First-principles data

[hybrid DFT (HSE06)] chalcopyrite copper gallium sulfide, Fe_Cu defect, 1 in every 8 substituted: calculated widest gap in the density of states around E_F = 1.242 eV, calculated HOMO-LUMO gap = 1.242 eV, net μ_spin per cell = 3 μB, largest local magnetic moment (spin contribution) = 2.721 μB [observed: undoped CuGaS2 (chalcopyrite, I-42d): band gap = 2.5 eV]
[DD-r2SCANH] La2FeAlO6 in R-3, La_Fe[0] defect, periodic cell with 40 atoms (remark: not the ground state): calculated widest gap in the density of states around E_F = 3.821 eV, calculated HOMO-LUMO gap = 3.821 eV, net μ_spin per cell = 15 μB, largest local magnetic moment (spin contribution) = 4.157 μB
[DSH] MgMnCr4Se8 in F-43m, V_Cr[0] defect, periodic cell with 28 atoms: calculated widest gap in the density of states around E_F = 0.508 eV, calculated HOMO-LUMO gap = 0.000 eV, net μ_spin per cell = 28 μB, largest local magnetic moment (spin contribution) = 4.581 μB
[hybrid DFT (HSE06)] Cd2HgS3 in Cm, Se_S defect (site 2 of 6), 1 in every 18 substituted: calculated widest gap in the density of states around E_F = 1.501 eV, calculated HOMO-LUMO gap = 1.501 eV